First-principles data

formula	space group	case	method	remark	result
Sn-substituted rutile TiO2 (1 Sn_Ti per 8-f.u. cell)	-	(001)-oriented film under 0% biaxial strain, space group C2/m, axes of the ideal rutile cell with a ≤ b, single domain, 0 K, constant strain	DFT (LDA)	the same calculation in r2SCAN+rVV10 missed its lab check; undoped rutile TiO2 comes out much too soft	lowest principal static permittivity 179; middle principal static permittivity 187; highest principal static permittivity 650
gaseous SiI3OC(CH3)(CHC(CH3)(O))	-	-	PBE0-D3(BJ)	-	dipole moment 8.38 D; HOMO energy -6.39 eV; calculated HOMO-LUMO gap 3.56 eV; zero-point energy 307.4 kJ/mol; standard entropy at 298 K 533 J/(mol K)
arsenic substituted for silicon at the (112)[1-10] symmetrical tilt grain boundary in C11b-structured MoSi2	-	0.82 nm² per solute atom	DFT (r2SCAN)	not checked against measurements; the solute relaxes over 1 Å off that site	segregation energy from a substitutional site in bulk MoSi2 (negative if bound) (most stable site) -0.67 eV
α-cristobalite SiO2(101) with 4.9 single silanols per nm²	-	reaction O-H* + SiMe3Cl → O-SiMe3* + HCl (first ligand exchange), 1.63 nm² cell	r2SCAN+rVV10	-	H-Cl distance at the transition state (a bond that the reaction forms) 2.04 Å; Si-O distance at the transition state (a bond that the reaction forms) 2.15 Å; O-H distance at the transition state (a bond that the reaction breaks) 0.98 Å; Si-Cl distance at the transition state (a bond that the reaction breaks) 2.54 Å; lower bound on the transition state's imaginary frequency 147 cm-1
otherwise hydrogen-terminated 4H-SiC(000-1) surface	-	reaction H(g) + NH2* → NH* + H2(g) (abstraction by a radical) at a surface C atom, next to one H-capped C atom, supercell area 0.98 nm²	HSE06-D3(BJ)//r2SCAN+rVV10	not checked against measurements	adsorption energy before reaction (negative if bound) 0.01 eV; reaction energy (from the separated reactants to the separated products) -0.42 eV; reaction energy (from the separated reactants to the adsorbed products, before desorption) -0.51 eV; desorption energy of the gaseous product 0.09 eV
T-phase (P42/nmc) Hf0.5Zr0.5O2 (110) film with 6 layers of metal ions and vacuum on both sides	-	indexed on a 3.6 × 3.6 × 5.2 Å cell, Hf and Zr in alternate planes, in-plane lattice relaxed, with areas as cut, bare	r2SCAN+rVV10	the same calculation in HSE06 missed its lab check; the k-mesh can miss a band edge	ionisation energy (from the bulk band edge, mean of both faces) 8.27 eV
gaseous Rh(PF3)4	-	name: tetrakis(trifluorophosphine)rhodium	ωB97X-D3(BJ)	-	Rh-P distance (center to ligand) 2.212 Å; smallest P-Rh-P angle 98 degrees; largest P-Rh-P angle 139 degrees
CdTe	#216	fully relaxed (111)[1-10] shear deformation	DFT (r2SCAN)	-	volume change (at 1.4% shear strain) 0.0 %; volume change (at 3.5% shear strain) 0.0 %; volume change (at 7% shear strain) -0.2 %; volume change (at 10.5% shear strain) -0.4 %; volume change (at 14% shear strain) -0.7 %; volume change (at 17.5% shear strain) -1.2 %
the aqueous cleavage of the Si-Si bond of Si(SiH3)(OH)2-SiH3 (a cluster model of silicon) by HF with H3O⁺	-	3 further explicit waters, etchant at 1 mol/L, its parts already together, associative path	PBE0-D3(BJ)/SMD//B3LYP-D4	this method missed its lab check	Gibbs energy barrier at 25 °C (largest rise from the reactants or any minimum reached first) 95.4 kJ/mol; log10 of the Eyring rate per bond in s⁻¹ (25 °C, 1 mol/L of preassociated etchant) -3.9
first transition state in the aqueous cleavage of the Si-N bond of Si(NHSiH3)2F-NHSiH3 (a cluster model of silicon nitride) by water (helped by ethylenediamine)	-	3 further explicit waters, etchant at 1 mol/L, associative path; at this point: Si-O forms	ωB97M-V/SMD//B3LYP-D4	-	Si-N Wiberg bond order (bond to the leaving group) 0.77; intrinsic atomic orbital charge on the central Si 1.81 e; intrinsic atomic orbital charge on the leaving N -1.19 e; Si-O Wiberg bond order (forming bond) 0.15
w-Al0.75Sc0.25N:Ga with Ga at 25% of cation sites	-	zero pressure, single Al24Sc12Ga12N48 SQS realization, uniform (no nucleation or domain walls) switching through the layered hexagonal structure	DFT (r2SCAN)	the same calculation in r2SCAN+rVV10 missed its lab check; real films switch at far lower fields	intrinsic coercive field from the path's steepest slope (forward) 23.2 MV/cm; intrinsic coercive field from the path's steepest slope (backward) 23.2 MV/cm
H_i in a-In-Ga-Zn-O (In:Ga:Zn = 1:2:1)	-	Fermi level at the conduction band edge, relative to ½H2	HSE06 (relaxed in HSE06)	a learned potential made the glass; not checked against measurements	standard deviation over sites of the formation energy (charge +1) 0.27 eV; standard deviation over sites of the formation energy (charge -1, counting only the hydride at -1) 0.37 eV
gas-phase reaction Mo(EtCp)(CO)2(NO) → Mo(EtCp)(CO)2 + NO	-	-	CCSD(T)//PBE0-D3(BJ)	not checked against measurements; a ground state's spin is unsure	bond dissociation enthalpy at 298 K 349.6 kJ/mol
alpha-Al2O3	-	N–N defect pair (NO–NO), charge +2, spin 1, about C1 symmetry, nucleus: O with 4 Al at 1.85 to 2.01 Å, 3.24 Å from the atom with the most spin	DD-PBE0 on HSE06 geometries	-	isotropic ¹⁷O hyperfine coupling a -5.59 MHz; axial ¹⁷O hyperfine coupling b (A∥ = a + 2b) -2.33 MHz; quadrupole coupling eQVzz/h of ¹⁷O 2.34 MHz; net spin on the atom (in its Voronoi cell) 0.024 electrons
SiGe (F-43m) with Ga on 6.25% of the Si sites (1.5×10²¹ cm⁻³)	-	ordered alloy, periodic array of neutral dopants, at the undoped r2SCAN lattice, no spin-orbit coupling	LAK on r2SCAN geometries	not checked against measurements	shift of the valence band edge on doping (aligned at the host's cores) 0.213 eV; spectral weight kept by the valence band edge 94 %; share of the valence band edge on Ga 6.1 %; shift of the conduction band edge on doping (aligned at the host's cores) 0.114 eV; spectral weight kept by the conduction band edge 98 %; share of the conduction band edge on Ga 2.3 %
H* on clean NiAl(110)	-	coverage of 1.08 nm⁻²	rev-vdW-DF2	-	shortest bond from adsorbate H to surface Ni 1.70 Å
amorphous In-Ga-Zn oxide (In:Ga:Zn = 5:1:3)	-	In atom (neighbours O at 2.14, 2.20, 2.21, 2.29 and 2.34 Å; H at 1.81 Å; nearest metal Zn at 2.96 Å; 1.81 Å from the defect) at interstitial H (charge -1; as H on metal; nearest metals In at 1.8 Å, In at 2.3 Å, In at 2.4 Å, Zn at 2.7 Å and In at 3.4 Å)	LAK ΔSCF on r2SCAN geometries	not checked against measurements; a learned potential made the glass; usually not the lowest form at this charge; includes a lasting rearrangement of the glass; without the cell's charged background, about 0.2 eV higher per unit of positive charge	core-level In 3d binding-energy shift (relative to its element's mean in the defect-free film) 0.00 eV
a-GaZnO (Ga:Zn = 2:1)	-	Ga atom (bonded to 4 O; 3.58 Å from the defect) at an O vacancy holding one H (charge -1; as H on metal; the missing O was bonded to 2 Ga and 2 Zn; nearest metals Ga at 1.1 Å, Ga at 1.7 Å, Zn at 2.5 Å, Ga at 3.2 Å and Zn at 3.4 Å)	LAK on r2SCAN geometries	such values missed their lab check; a learned potential made the glass; metals trap two of the electrons, and in HSE06 such forms are almost never as stable as charge +1; includes a lasting rearrangement of the glass	quadrupole coupling C_Q of ⁷¹Ga 22.6 MHz
CrB-type HfAl	-	(100) surface orientation, in-plane transport direction orthogonal to [001], no grain boundaries, purely diffuse surface scattering	r2SCAN + a Boltzmann size-effect model	not checked against measurements; its bulk resistivity comes from a calculation that missed its lab check	square-wire resistivity at 295 K (5 nm wide) 90.4 μΩ cm; square-wire resistivity at 295 K (10 nm wide) 66.1 μΩ cm; square-wire resistivity at 295 K (20 nm wide) 54.2 μΩ cm
the gas-phase reaction SeBr → Se + Br	-	-	a collision-limit estimate on ωB97M(2)//PBE0-D3(BJ)	not checked against measurements	log10 of an upper bound on the high-pressure rate constant in s⁻¹ (200 °C) -9.8; log10 of an upper bound on the high-pressure rate constant in s⁻¹ (300 °C) -5.5; log10 of an upper bound on the high-pressure rate constant in s⁻¹ (400 °C) -2.5
bare W(110) versus amorphous Si3N4 with 4.3 NH2 and 4.3 NH per nm²	-	initial uptake of MoCl5 after the inhibitor diethyl disulfide (100 Pa; a layer with a one-molecule gap in each cell wherever it stays), precursor at 10 Pa	transition-state theory on r2SCAN+rVV10 (no better than guessing on published processes)	this method missed its lab check on sticking probabilities; first steps on ideal surfaces, not a film's selectivity; one patch of a glass that a learned potential made; the slab has a lower form; this approach missed its lab check on selectivity; uptake on Si3N4 may be too high; uptake on W(110) is rough	log10 of the uptake rate on W(110) over that on Si3N4 (250 °C) 0.0; log10 of the uptake rate on W(110) over that on Si3N4 (400 °C) 0.1; log10 of the uptake rate on W(110) over that on Si3N4 (550 °C) 0.5
clean Ru(0001)	-	ordered monolayer of the thiol C11H25NS (R-SH → RS* + ½ H2, R = 11-aminoundecyl), areal density 5.29 nm⁻², 1-molecule supercell	BEEF-vdW on rev-vdW-DF2 geometries	this kind of calculation missed its lab check; such changes were mostly too negative	change in work function on coating -2.45 eV
clean (100) facet of the cubic polymorph of TaN (distorted structure)	-	Cl atom (bonded to Ta of the surface; Cl-surface Ta 2.41 Å) of reacted Cl2 (split into 2 × Cl (on Ta)), surface coverage 0.65 nm⁻²	r2SCAN ΔSCF on r2SCAN+rVV10 geometries	not checked against measurements; the thin slab distorts; the surface is metastable, as it has a lower form; the slab is probably too thin, so it may be 0.4 eV off; other products may be lower	core-level Cl 2p3/2 binding-energy shift (relative to Cl bonded to Cl in gaseous Cl2, after adding the adsorbate-free surface's work function) -6.15 eV; initial-state part of the Cl 2p3/2 shift (relative to Cl bonded to Cl in gaseous Cl2, after adding the adsorbate-free surface's work function) -3.10 eV; final-state (screening) part of the Cl 2p3/2 shift (relative to Cl bonded to Cl in gaseous Cl2, after adding the adsorbate-free surface's work function) -3.05 eV
vacant O site near the boundary between non-crystalline SiO2 and non-crystalline InGaZnO4 (model 2)	-	0.5 Å into the amorphous InGaZnO4 from interface 1, total charge +2, reaction: H in the O vacancy + H on a nearby anion → the vacancy + H2	DFT (r2SCAN)	one path at one site in one model; the reactants have a lower arrangement; only H's modes are counted, with one too many at the saddle; not checked against measurements	zero-point correction to the forward barrier (with hydrogen) -0.118 eV; zero-point correction to the forward barrier (with deuterium) -0.084 eV; zero-point correction to the reverse barrier (with hydrogen) 0.056 eV; zero-point correction to the reverse barrier (with deuterium) 0.040 eV; zero-point correction to the reaction energy (with hydrogen) -0.174 eV; zero-point correction to the reaction energy (with deuterium) -0.123 eV